* HfZr2C3 (hafnium zirconium carbide) (P-3m1), interstitial B (B_i): r2SCAN M_tot(host cell + one B atom) − M_tot(host cell) 0.00 μ_B